Within DFT-r2SCAN, hexagonal Hf$_3$Ni$_2$Au$_3$ [P$\bar{6}$2m] is found to have a reflectance (450 nm) of 43 %, a reflectance (550 nm) of 45 %, a reflectance (633 nm) of 49 % and a reflectance (650 nm) of 53 %.
Within DFT-r2SCAN, tetragonal BaMgAu$_5$Si$_2$ [P4/mmm] is found to have a reflectance (450 nm) of 55 %, a reflectance (550 nm) of 56 %, a reflectance (633 nm) of 64 % and a reflectance (650 nm) of 65 %.
tetragonal Gd$_2$IrPb [P4/mmm] was studied in DFT-r2SCAN, where its reflectance (450 nm) equals 49 %, its reflectance (550 nm) equals 54 %, its reflectance (633 nm) equals 55 % and its reflectance (650 nm) equals 54 %.
tetragonal Sc$_4$Rh$_3$Ga [P4/mmm] was studied in DFT-r2SCAN, where its reflectance (450 nm) equals 39 %, its reflectance (550 nm) equals 45 %, its reflectance (633 nm) equals 52 % and its reflectance (650 nm) equals 53 %.
Within DFT-r2SCAN, tetragonal ZrPd$_6$Au$_2$ [P4$_2$/mnm] is found to have a reflectance (450 nm) of 53 %, a reflectance (550 nm) of 54 %, a reflectance (633 nm) of 58 % and a reflectance (650 nm) of 58 %.
Within DFT-r2SCAN, tetragonal TiNi$_{15}$Ge$_4$ [P4/mmm] is found to have a reflectance (450 nm) of 58 %, a reflectance (550 nm) of 65 %, a reflectance (633 nm) of 69 % and a reflectance (650 nm) of 70 %.
Within DFT-r2SCAN, Eu2Si [Pnma] is found to have a reflectance (450 nm) of 45 %, a reflectance (550 nm) of 46 %, a reflectance (633 nm) of 44 % and a reflectance (650 nm) of 43 %.
Within DFT-r2SCAN, tetragonal MoNiAu$_2$ [P4mm] is found to have a reflectance (450 nm) of 58 %, a reflectance (550 nm) of 60 %, a reflectance (633 nm) of 65 % and a reflectance (650 nm) of 66 %.
Within DFT-r2SCAN, tetragonal Ag$_2$Au$_9$Sn [P4/mmm] is found to have a reflectance (450 nm) of 54 %, a reflectance (550 nm) of 65 %, a reflectance (633 nm) of 75 % and a reflectance (650 nm) of 77 %.
monoclinic PdPtBi$_4$ [P2$_1$/c] was studied in r²SCAN+rVV10, where its reflectance (450 nm) equals 67 %, its reflectance (550 nm) equals 66 %, its reflectance (633 nm) equals 66 % and its reflectance (650 nm) equals 66 %.
Within DFT-r2SCAN, tetragonal La$_2$YIn [P4/mmm] is found to have a reflectance (450 nm) of 59 %, a reflectance (550 nm) of 59 %, a reflectance (633 nm) of 64 % and a reflectance (650 nm) of 65 %.
cubic LaAg$_3$Ti$_4$O$_{12}$ [Im$\bar{3}$] was studied in DFT-r2SCAN, where its reflectance (450 nm) equals 25 %, its reflectance (550 nm) equals 27 %, its reflectance (633 nm) equals 30 % and its reflectance (650 nm) equals 30 %.
Within DFT-r2SCAN, tetragonal TaPt$_{14}$Cu [P4/mmm] is found to have a reflectance (450 nm) of 68 %, a reflectance (550 nm) of 71 %, a reflectance (633 nm) of 72 % and a reflectance (650 nm) of 71 %.
Within r²SCAN+rVV10, tetragonal CaNiBi$_2$ [P4/nmm] is found to have a reflectance (450 nm) of 47 %, a reflectance (550 nm) of 54 %, a reflectance (633 nm) of 63 % and a reflectance (650 nm) of 64 %.
Within DFT-r2SCAN, orthorhombic CaBi$_2$F$_{11}$ [Ibam] is found to have a reflectance (450 nm) of 7 %, a reflectance (550 nm) of 5 %, a reflectance (633 nm) of 3 % and a reflectance (650 nm) of 3 %.
Within r²SCAN+rVV10, monoclinic TiTeSe [P2/m] is found to have a reflectance (450 nm) of 33 %, a reflectance (550 nm) of 34 %, a reflectance (633 nm) of 39 % and a reflectance (650 nm) of 40 %.
Within DFT-r2SCAN, trigonal Sc$_3$Pd$_2$Pt [P$\bar{3}$m1] is found to have a reflectance (450 nm) of 19 %, a reflectance (550 nm) of 42 %, a reflectance (633 nm) of 60 % and a reflectance (650 nm) of 63 %.
Pt2SbS6 [C2/m] was studied in r²SCAN+rVV10, where its reflectance (450 nm) equals 46 %, its reflectance (550 nm) equals 40 %, its reflectance (633 nm) equals 38 % and its reflectance (650 nm) equals 37 %.
Within DFT-r2SCAN, orthorhombic BaIrSi [Cmce] is found to have a reflectance (450 nm) of 38 %, a reflectance (550 nm) of 36 %, a reflectance (633 nm) of 40 % and a reflectance (650 nm) of 40 %.
cubic Ca$_2$AgSb [Fm$\bar{3}$m] was studied in r²SCAN+rVV10, where its reflectance (450 nm) equals 46 %, its reflectance (550 nm) equals 36 %, its reflectance (633 nm) equals 39 % and its reflectance (650 nm) equals 40 %.
hexagonal LaGa$_3$ [P6$_3$/mmc] was studied in DFT-r2SCAN, where its reflectance (450 nm) equals 61 %, its reflectance (550 nm) equals 64 %, its reflectance (633 nm) equals 69 % and its reflectance (650 nm) equals 69 %.
Nb7S8 [P3m1] was studied in DFT-r2SCAN, where its reflectance (450 nm) equals 48 %, its reflectance (550 nm) equals 48 %, its reflectance (633 nm) equals 47 % and its reflectance (650 nm) equals 47 %.
Within DFT-r2SCAN, trigonal NaCaNi [P$\bar{3}$m1] is found to have a reflectance (450 nm) of 45 %, a reflectance (550 nm) of 48 %, a reflectance (633 nm) of 55 % and a reflectance (650 nm) of 59 %.
Within DFT-r2SCAN, cubic LaScMgGa [F$\bar{4}$3m] is found to have a reflectance (450 nm) of 56 %, a reflectance (550 nm) of 57 %, a reflectance (633 nm) of 59 % and a reflectance (650 nm) of 59 %.